Simulation summary

Calculations on H atom transfer from adsorbed CH2CH to the Si-terminated TaSi2(10-12) surface, leaving C2H2* with r2SCAN+rVV10//rev-vdW-DF2 (remark: not checked against measurements) yield a reaction energy (each species adsorbed separately) of 0.00 eV.

With rev-vdW-DF2, we obtain for the reaction Ru(OH)* + H* → Ru* + H2O* on Al-terminated RuAl(100) (remark: this method puts whole depositions too far uphill) a reaction energy (each species adsorbed separately) of 0.49 eV.

With r2SCAN+rVV10//rev-vdW-DF2, we obtain for CNH2* → CNH* + H* on Ir(111) (remark: not checked against measurements) a reaction energy (each species adsorbed separately) of 0.44 eV.

Calculations on the reaction CH2N* → HCN* + H* on Si-terminated Mo5Si3(110) with r2SCAN+rVV10//rev-vdW-DF2 (remark: not checked against measurements) yield a reaction energy (each species adsorbed separately) of 0.41 eV.

With optB88-vdW//rev-vdW-DF2, we obtain for the dissociation step *CH3CH → *CH3 + *CH on the (0001) facet of Ru (remark: not checked against measurements) a reaction energy (each species adsorbed separately) of -0.43 eV.

Calculations on the surface reaction AlH2(ads) + CoCl2(ads) → AlH2Cl(ads) + CoCl(ads) on Al/Co-terminated CoAl(110) with r2SCAN+rVV10//rev-vdW-DF2 (remark: this method puts whole depositions too far uphill; the energy of spin polarization is rev-vdW-DF2's; the program warned about an electronic state; the slab's lower magnetic state isn't used) yield a reaction energy (each species adsorbed separately) of -0.96 eV.

Calculations on the reaction Al-O + HF → Al-F + H-O of one molecule with one Al-O bond in amorphous-phase Zr2Al2O7 (for one 1.74 Å Al–O bond chosen for a low-energy transition state, attacked Al bonded to 4 O, leaving O bonded to 2 Al and 1 Zr at 115° and 129° to that bond) with PBE0-D3(BJ) on r2SCAN+rVV10 geometries (remark: the same calculation in r2SCAN+rVV10 missed its lab check on reaction energies; a learned potential made the glass; other bonds change too; the search is unsure in glasses with a metal; the molecule splits at another bond first; the attacked bond doesn't fully break) yield a reaction energy (from the free gas and the empty glass, negative if favourable) of -0.81 eV.

Calculations on C2H4(a) → 2 CH2(a) over Mo(321) with r2SCAN+rVV10//rev-vdW-DF2 (remark: not checked against measurements) yield a reaction energy (each species adsorbed separately) of -0.01 eV.

With HSE06-D3(BJ)//r2SCAN+rVV10, we obtain for the etch step SF4(g) → 3 F (each on 1 Si) + SF (on 1 N), with the surface's Si-N parted (SF4 breaking its S-F bond) on β-Si3N4(0001) surface without terminating groups (1.50 nm² slab model) (remark: not checked against measurements; the surface is metastable, as it has a lower form) a reaction energy (from the separated reactants to the product) of -8.25 eV.

With RPBE//r2SCAN+rVV10, we obtain for the reaction O-H* + MoO2Cl2 → O-MoOCl2(OH)* on TiN(111) surface with a full O monolayer at bulk-continuation N sites, one in three O present as O-H (slab cell with a surface area of 0.93 nm²) (remark: not checked against measurements) a reaction energy (from the separated reactants to the adsorbed products) of -0.05 eV.

Calculations on SiHOH* → SiOH* + H* on W(110) with RPBE//rev-vdW-DF2 (remark: not checked against measurements) yield a reaction energy (each species adsorbed separately) of -0.41 eV.

With r2SCAN+rVV10, we obtain for the reaction O-H* + Ru(tmm)(CO)3 → O-Ru(CO)3(tmm·H)* (Ru(tmm)(CO)3 = tricarbonyl(trimethylenemethane)ruthenium) at a full inhibitor layer of (dimethylamino)trimethylsilane (bound by SiMe3(NMe2) + H* → SiC3H9* + C2H7N; 2.7 per nm²), less one molecule per cell, on a-WO3 surface (4.1 OH nm⁻²) representing the native oxide of tungsten (slab cell with a surface area of 1.46 nm²) (remark: not checked against measurements; one patch of a glass that a learned potential made) a reaction energy (from the separated reactants to the adsorbed products) of 0.97 eV.

With RPBE//rev-vdW-DF2, we obtain for the reaction AlHBr2* → AlBr2* + H* on Al-terminated Al3Ti(110) (remark: this method puts whole depositions too far uphill) a reaction energy (each species adsorbed separately) of 0.07 eV.

Calculations on the AlI* → Al* + I* step on the (111) surface of Al3Sc with mixed Al/Sc termination with optB88-vdW//rev-vdW-DF2 (remark: this method puts whole depositions too far uphill) yield a reaction energy (each species adsorbed separately) of -0.24 eV.

With optB88-vdW//rev-vdW-DF2, we obtain for Al(CH3)ClI(ads) → Al(CH3)I(ads) + Cl(ads) on Al-terminated γ-TiAl(110) (remark: this method puts whole depositions too far uphill) a reaction energy (each species adsorbed separately) of 0.18 eV.

Calculations on the etch step F2(g) → F (on a further H) + F (on the site's own Si), with the surface's Si-Si (the named bond) and Si-H parted, which frees HF (the first reaction of F2 near the Si-Si back bond of (*Si)(*SiH)2SiF) on H-terminated Si(110) (one H per surface Si atom) (1.25 nm² slab model) with HSE06-D3(BJ)//r2SCAN+rVV10 with a ωB97M-V cluster correction (remark: not checked against measurements) yield a reaction energy (from the separated reactants to the product) of -6.06 eV.

With optB88-vdW//rev-vdW-DF2, we obtain for CH2(ads) → CH(ads) + H(ads) on Si-terminated tetragonal MoSi2(112) (remark: not checked against measurements; the surface itself rearranges) a reaction energy (each species adsorbed separately) of -0.34 eV.

Calculations on H atom transfer from adsorbed CH3N(CH3)CH2CHN(CH2)CH3 to the Si-terminated NiSi2(111) surface, leaving CH3N(CH3)CH2CHN(CH2)CH2* with rev-vdW-DF2 (remark: not checked against measurements) yield a reaction energy (each species adsorbed separately) of -0.32 eV.

Calculations on the reaction Si-O + H2 → Si-H + H-O of one molecule with one Si-O bond in phosphosilicate glass (PSG) with P:Si = 1:8 (Si32P4O74 model) (lowest located in a site search for this bond type) with PBE0-D3(BJ) on r2SCAN+rVV10 geometries (remark: the same calculation in r2SCAN+rVV10 missed its lab check on reaction energies; the glass is a bond-switching model) yield a reaction energy (from the free gas and the empty glass, negative if favourable) of 0.41 eV.

With optB88-vdW//rev-vdW-DF2, we obtain for the surface reaction Co(CH2CHCH2)(CO)3(ads) + O(ads) → Co(CH2CHCH)(CO)3(ads) + OH(ads) on Co(0001) (remark: this method puts whole depositions too far uphill) a reaction energy (each species adsorbed separately) of -0.09 eV.

Calculations on the reaction [C2H3O2]* + Mo(NtBu)2(NMe2)2 → NMe2* + [C2H3O2]Mo(NtBu)2(NMe2) (Mo(NtBu)2(NMe2)2 = bis(tert-butylimido)bis(dimethylamido)molybdenum) at a full inhibitor layer of acetic acid (bound by AcOH + OH* → C2H3O2* + H2O; 3.4 per nm²), less one molecule per cell, on amorphous SiO2 with 4.1 OH per nm² (1.45 nm² cell) with optB88-vdW//r2SCAN+rVV10 (remark: not checked against measurements; one patch of a glass that a learned potential made; the separated products may be too high; the slab has a lower form) yield a reaction energy (from the separated reactants to the separated products) of -0.02 eV.

With optB88-vdW//rev-vdW-DF2, we obtain for Br atom transfer from adsorbed SiBrCl3 to the Si-terminated NbSi2(10-12) surface, leaving SiCl3* (remark: not checked against measurements) a reaction energy (each species adsorbed separately) of -1.20 eV.

Calculations on the reaction Mo(CO)6 → Mo(CO)5* + CO at a full inhibitor layer of methanesulfonic acid (bound by MeSO3H + OH* → CH3SO3* + H2O; 3.6 per nm²), less one molecule per cell, on amorphous Al2O3 with 7.2 OH per nm² (1.11 nm² cell) with optB88-vdW//r2SCAN+rVV10 (remark: not checked against measurements; one patch of a glass that a learned potential made; the slab has a lower form) yield a reaction energy (from the separated reactants to the adsorbed products) of 0.94 eV and a reaction energy (from the separated reactants to the separated products) of 1.12 eV.

With r2SCAN+rVV10//rev-vdW-DF2, we obtain for the reaction H2O* + I* → HI* + OH* on Ni-terminated δ-Ni2Si(100) (axes b < a < c) (remark: not checked against measurements) a reaction energy (each species adsorbed separately) of 1.29 eV.

Calculations on OCHNCH(O)CO* → OCHNCHCO* + O* on Cu(111) with RPBE//rev-vdW-DF2 (remark: not checked against measurements) yield a reaction energy (each species adsorbed separately) of 0.55 eV.

With r2SCAN+rVV10//rev-vdW-DF2, we obtain for the reaction CNH* → NH* + C* on Ni(111) (remark: not checked against measurements) a reaction energy (each species adsorbed separately) of 0.08 eV.

Calculations on the reaction O-H* + Hf(NMe2)4 → O-Hf(NMe2)3* + HNMe2 (Hf(NMe2)4 = tetrakis(dimethylamido)hafnium) on amorphous Ta2O5 with 4.7 OH per nm² (1.27 nm² cell) with HSE06-D3(BJ)//r2SCAN+rVV10 (remark: not checked against measurements; one patch of a glass that a learned potential made; the slab has a lower form) yield a reaction energy (from the separated reactants to the adsorbed products) of -2.75 eV, a reaction energy (from the separated reactants to the separated products) of -1.95 eV and a desorption energy of the gaseous product of 0.80 eV.

Calculations on the reaction Mo(CO)6 → Mo(CO)5* + CO on amorphous TiO2 with 4.1 OH per nm² (1.46 nm² cell) with HSE06-D3(BJ)//r2SCAN+rVV10 (remark: not checked against measurements; one patch of a glass that a learned potential made) yield a reaction energy (from the separated reactants to the adsorbed products) of -0.15 eV, a reaction energy (from the separated reactants to the separated products) of 0.10 eV and a desorption energy of the gaseous product of 0.24 eV.

With r2SCAN+rVV10, we obtain for the reaction [C2H5S]* + HfCl4 → Cl* + [C2H5S]HfCl3 at a full inhibitor layer of ethanethiol (bound by EtSH + OH* → C2H5S* + H2O; 3.3 per nm²), less one molecule per cell, on amorphous HfO2 with 6.7 OH/nm² (slab cell with a surface area of 1.19 nm²) (remark: not checked against measurements; one patch of a glass that a learned potential made) a reaction energy (from the separated reactants to the separated products) of 0.09 eV.

With rev-vdW-DF2, we obtain for the reaction Ti(N(CH3)2)3(Cp)* → Ti(cyclo[CCHCHCHCH])(N(CH3)2)3* + H* on Si-terminated TiSi(210) (axes b < c < a) (remark: this method puts whole depositions too far uphill) a reaction energy (each species adsorbed separately) of -1.15 eV.

Calculations on the conversion of SiH* to H* + Si* on a PtSi(011) slab with Si termination (bulk axes b < a < c) with rev-vdW-DF2 (remark: not checked against measurements) yield a reaction energy (each species adsorbed separately) of -0.32 eV.

Calculations on the reaction RuCp2 → C10H9Ru* + H* (dissociative adsorption) on Pt(111), with a quarter layer of O in fcc hollows (2×2) (1.07 nm² cell) with rev-vdW-DF2//r2SCAN+rVV10 (remark: not checked against measurements; its electronic state is in doubt) yield a reaction energy (from the separated reactants to the product) of -0.88 eV and a reaction energy (from the separated reactants to the product, at the best site found) of -1.31 eV.